crystal & space group & theory & remark & ΔE$_{mix}$ vs. P$\bar{4}$3m KAg$_3$ZrSe$_4$ and P$\bar{4}$3m KAg$_3$ZrS$_4$ [meV atom⁻¹] \\
\hline
rhombohedral KAg$_3$ZrSeS$_3$ & R3m & MACE-MPA-0+D3(BJ) (machine-learned potential) & doubtful: the cell and its end members may not have kept one structure & -20.37 \\